Formula	Case	Method	Remark	Result
amorphous indium-gallium oxide (2:1 In:Ga)	In atom (neighbours O at 2.06, 2.08, 2.15, 2.21, 2.25 and 2.57 Å; nearest metal In at 3.11 Å; 5.37 Å from the defect) at an O vacancy (charge +1; the missing O was bonded to 3 In and 1 Ga; nearest metals In at 1.9 Å, In at 2.1 Å, Ga at 2.2 Å, In at 2.7 Å and Ga at 3.3 Å)	HSE06 on r2SCAN geometries	a learned potential made the glass; this form is never the stable one in HSE06	l = 0 component of the spin population in the atom's PAW augmentation sphere 0.002 electrons; p-electron spin moment of the atom within its PAW sphere 0.001 electrons; d-orbital spin population in the atom's PAW sphere 0.001 electrons
amorphous indium-gallium oxide (1:2 In:Ga)	In atom (neighbours O at 2.11, 2.17 and 2.23 Å; H at 2.11 Å; nearest metal Ga at 3.19 Å; 2.07 Å from the defect) with the most spin in its sphere at an O vacancy holding one H (charge 0; as H on metal; the missing O was bonded to 1 In and 3 Ga; nearest metals Ga at 2.1 Å, In at 2.1 Å, Ga at 2.3 Å, Ga at 2.4 Å and Ga at 3.3 Å)	DFT-r2SCAN	a learned potential made the glass; this form is never the stable one in HSE06	l = 0 component of the spin population in the atom's PAW augmentation sphere 0.212 electrons; p-electron spin moment of the atom within its PAW sphere 0.079 electrons; d-orbital spin population in the atom's PAW sphere -0.004 electrons
amorphous In-Ga-Zn oxide (In:Ga:Zn = 1:4:1)	O atom (neighbours Ga at 1.80 Å (which has 4 O), Ga at 1.83 Å (4 O), In at 2.32 Å (4 O); 2.3 Å from the defect) at an O vacancy (charge +1; the missing O was bonded to 1 In and 2 Ga; nearest metals In at 1.2 Å, Ga at 2.6 Å, Ga at 3.1 Å, Ga at 3.3 Å and Zn at 3.4 Å)	HSE06 on r2SCAN geometries	a learned potential made the glass; this form is never the stable one in HSE06	l = 0 component of the spin population in the atom's PAW augmentation sphere 0.008 electrons; p-electron spin moment of the atom within its PAW sphere 0.049 electrons
amorphous In-Zn oxide (In:Zn = 1:3)	Zn atom (neighbours O at 1.97, 2.02, 2.03 and 2.03 Å; nearest metal Zn at 2.69 Å; 5.11 Å from the defect) at an O vacancy (charge +1; the missing O was bonded to 1 In and 3 Zn; nearest metals Zn at 1.9 Å, Zn at 2.0 Å, Zn at 2.1 Å, In at 2.2 Å and Zn at 3.1 Å)	HSE06 on r2SCAN geometries	a learned potential made the glass; it may ionize in a larger cell; this form is never the stable one in HSE06	l = 0 component of the spin population in the atom's PAW augmentation sphere 0.002 electrons; p-electron spin moment of the atom within its PAW sphere 0.002 electrons; d-orbital spin population in the atom's PAW sphere 0.001 electrons
In-Ga-Zn oxide (amorphous, 1:3:2 metal atomic ratio)	In atom (neighbours O at 1.98, 2.07, 2.11 and 2.11 Å; nearest metal Zn at 3.07 Å; 2.64 Å from the defect) at an O vacancy (charge +1; the missing O was bonded to 1 In, 1 Ga and 2 Zn; nearest metals Ga at 1.6 Å, Zn at 1.8 Å, In at 2.6 Å, Zn at 2.8 Å and Ga at 3.4 Å)	HSE06 on r2SCAN geometries	a learned potential made the glass; this form is never the stable one in HSE06	l = 0 component of the spin population in the atom's PAW augmentation sphere -0.001 electrons; p-electron spin moment of the atom within its PAW sphere -0.002 electrons; d-orbital spin population in the atom's PAW sphere 0.001 electrons
amorphous gallium-zinc oxide (1:5 Ga:Zn)	O atom (neighbours Zn at 1.95 Å (which has 4 O), Zn at 1.97 Å (4 O), Zn at 1.99 Å (3 O), Zn at 2.04 Å (4 O); 3.16 Å from the defect) at an O vacancy (charge +1; the missing O was bonded to 1 Ga and 2 Zn; nearest metals Zn at 1.7 Å, Zn at 1.8 Å, Ga at 2.5 Å, Zn at 2.7 Å and Zn at 2.8 Å)	DFT-r2SCAN	a learned potential made the glass; this form is never the stable one in HSE06	l = 0 component of the spin population in the atom's PAW augmentation sphere 0.004 electrons; p-electron spin moment of the atom within its PAW sphere 0.050 electrons
amorphous In-Zn oxide (In:Zn = 1:1)	In atom (neighbours O at 2.06, 2.06, 2.13, 2.15 and 2.46 Å; nearest metal Zn at 2.77 Å; 2.12 Å from the defect) at an O vacancy (charge +1; the missing O was bonded to 3 In and 1 Zn; nearest metals Zn at 1.8 Å, In at 2.1 Å, In at 2.1 Å, In at 2.9 Å and In at 3.1 Å)	HSE06 on r2SCAN geometries	a learned potential made the glass; it may ionize in a larger cell; this form is never the stable one in HSE06	l = 0 component of the spin population in the atom's PAW augmentation sphere -0.001 electrons; p-electron spin moment of the atom within its PAW sphere 0.003 electrons; d-orbital spin population in the atom's PAW sphere 0.007 electrons
a-InGaZnO4 (cooling rate 270 K/ps)	In atom (neighbours O at 2.15, 2.26, 2.30 and 2.31 Å; nearest metal Zn at 3.13 Å; 3.27 Å from the defect) with the most spin in its sphere at an O vacancy holding one H (charge 0; as H on metal; the missing O was bonded to 2 In and 1 Ga; nearest metals Ga at 1.7 Å, In at 2.3 Å, In at 3.3 Å, Ga at 3.5 Å and Zn at 3.7 Å)	DFT-r2SCAN	a learned potential made the glass; this form is never the stable one in HSE06	l = 0 component of the spin population in the atom's PAW augmentation sphere 0.222 electrons; p-electron spin moment of the atom within its PAW sphere 0.084 electrons; d-orbital spin population in the atom's PAW sphere -0.002 electrons
amorphous indium-gallium oxide (1:1 In:Ga)	In atom (neighbours O at 2.10, 2.12, 2.18, 2.24, 2.26 and 2.44 Å; nearest metal Ga at 3.06 Å; 4.8 Å from the defect) at an O vacancy holding one H (charge 0; as H on metal; the missing O was bonded to 1 In and 2 Ga; nearest metals In at 1.6 Å, Ga at 2.0 Å, Ga at 2.7 Å, Ga at 3.5 Å and In at 3.7 Å)	DFT-r2SCAN	a learned potential made the glass; this form is never the stable one in HSE06	l = 0 component of the spin population in the atom's PAW augmentation sphere 0.002 electrons; p-electron spin moment of the atom within its PAW sphere 0.001 electrons; d-orbital spin population in the atom's PAW sphere 0.001 electrons
In-Ga-Zn oxide (amorphous, 1:1:2 metal atomic ratio)	In atom (neighbours O at 2.09, 2.15, 2.18, 2.25 and 2.28 Å; nearest metal Zn at 2.80 Å; 2.13 Å from the defect) at an O vacancy (charge +1; the missing O was bonded to 1 In, 1 Ga and 2 Zn; nearest metals Ga at 1.9 Å, Zn at 1.9 Å, In at 2.1 Å, Zn at 2.4 Å and In at 3.3 Å)	DFT-r2SCAN	a learned potential made the glass; it may ionize in a larger cell; this form is never the stable one in HSE06	l = 0 component of the spin population in the atom's PAW augmentation sphere 0.007 electrons; p-electron spin moment of the atom within its PAW sphere 0.010 electrons; d-orbital spin population in the atom's PAW sphere 0.007 electrons
In-Ga-Zn oxide (amorphous, 1:3:6 metal atomic ratio)	O atom (neighbours Ga at 1.85 Å (which has 4 O), Ga at 1.85 Å (3 O), In at 2.19 Å (4 O); 2.29 Å from the defect) at an O vacancy holding one H (charge 0; as H on metal; the missing O was bonded to 2 In, 1 Ga and 1 Zn; nearest metals In at 1.9 Å, Zn at 2.0 Å, Ga at 2.6 Å, In at 2.6 Å and Zn at 3.0 Å)	LAK on r2SCAN geometries	a learned potential made the glass; this form is never the stable one in HSE06	l = 0 component of the spin population in the atom's PAW augmentation sphere 0.005 electrons; p-electron spin moment of the atom within its PAW sphere 0.046 electrons
In-Ga-Zn oxide (amorphous, 4:1:1 metal atomic ratio)	O atom (neighbours Ga at 1.85 Å (which has 4 O), Zn at 2.00 Å (5 O), In at 2.24 Å (5 O); 2.35 Å from the defect) at an O vacancy holding one H (charge 0; as H on metal; the missing O was bonded to 3 In and 1 Ga; nearest metals In at 1.8 Å, In at 1.9 Å, In at 2.5 Å, In at 3.3 Å and In at 3.4 Å)	HSE06 on r2SCAN geometries	a learned potential made the glass; it may ionize in a larger cell; this form is never the stable one in HSE06	l = 0 component of the spin population in the atom's PAW augmentation sphere 0.007 electrons; p-electron spin moment of the atom within its PAW sphere 0.060 electrons
amorphous In-Ga oxide (In:Ga = 1:5)	In atom (neighbours O at 2.06, 2.12, 2.16, 2.17, 2.27 and 2.36 Å; nearest metal Ga at 3.06 Å; 4.3 Å from the defect) at an O vacancy holding one H (charge 0; as H on metal; the missing O was bonded to 1 In and 2 Ga; nearest metals Ga at 1.8 Å, In at 2.1 Å, Ga at 2.7 Å, Ga at 3.5 Å and Ga at 3.6 Å)	LAK on r2SCAN geometries	a learned potential made the glass; it may ionize in a larger cell; this form is never the stable one in HSE06	l = 0 component of the spin population in the atom's PAW augmentation sphere 0.005 electrons; p-electron spin moment of the atom within its PAW sphere 0.001 electrons; d-orbital spin population in the atom's PAW sphere 0.000 electrons
amorphous Ga-Zn oxide (Ga:Zn = 2:1)	O atom (neighbours Ga at 1.87 Å (which has 3 O), Ga at 1.95 Å (5 O), Zn at 2.10 Å (4 O), Ga at 2.20 Å (5 O); 2.94 Å from the defect) at an O vacancy (charge +1; the missing O was bonded to 2 Ga and 2 Zn; nearest metals Ga at 1.8 Å, Ga at 2.0 Å, Zn at 2.5 Å, Zn at 2.5 Å and Zn at 2.8 Å)	HSE06 on r2SCAN geometries	a learned potential made the glass; this form is never the stable one in HSE06	l = 0 component of the spin population in the atom's PAW augmentation sphere 0.006 electrons; p-electron spin moment of the atom within its PAW sphere 0.049 electrons
In-Ga-Zn oxide (amorphous, 1:2:1 metal atomic ratio)	In atom (neighbours O at 2.14, 2.17, 2.19, 2.19 and 2.20 Å; nearest metal Zn at 3.10 Å; 1.94 Å from the defect) at an O vacancy (charge +1; the missing O was bonded to 1 In, 2 Ga and 1 Zn; nearest metals Ga at 1.8 Å, In at 1.9 Å, Ga at 2.5 Å, Zn at 2.6 Å and Ga at 3.8 Å)	HSE06 on r2SCAN geometries	a learned potential made the glass; this form is never the stable one in HSE06	l = 0 component of the spin population in the atom's PAW augmentation sphere 0.038 electrons; p-electron spin moment of the atom within its PAW sphere 0.033 electrons; d-orbital spin population in the atom's PAW sphere 0.012 electrons
amorphous In-Ga-Zn oxide (In:Ga:Zn = 2:1:1)	In atom (neighbours O at 2.13, 2.16, 2.28, 2.29 and 2.39 Å; nearest metal Ga at 3.21 Å; 1.94 Å from the defect) with the most spin in its sphere at an O vacancy (charge +1; the missing O was bonded to 3 In and 1 Ga; nearest metals In at 1.9 Å, In at 2.0 Å, Ga at 2.4 Å, In at 2.8 Å and Zn at 3.3 Å)	HSE06 on r2SCAN geometries	a learned potential made the glass; it may ionize in a larger cell; this form is never the stable one in HSE06	l = 0 component of the spin population in the atom's PAW augmentation sphere 0.151 electrons; p-electron spin moment of the atom within its PAW sphere 0.062 electrons; d-orbital spin population in the atom's PAW sphere 0.004 electrons